aluminum nitride, S-Zr pair (SN–ZrAl), charge 0, spin 1, about C3v symmetry, nucleus: Al with 4 N at 1.87 to 1.96 Å, 2.76 Å from the atom with the most spin, mean of 3 alike; PBEsol on HSE06 geometries; ²⁷Al C_Q: -4.00 MHz; Voronoi atomic spin population ρ: 0.053 electrons
alpha-Al2O3 in R-3c, La on Al's site next to Mg on Al's site, charge 0, spin 1/2, about C1 symmetry, nucleus: Al with 6 O at 1.85 to 1.97 Å, 1.86 Å from the atom with the most spin; DD-PBE0 on HSE06 geometries; ²⁷Al C_Q: 2.20 MHz; Voronoi atomic spin population ρ: -0.005 electrons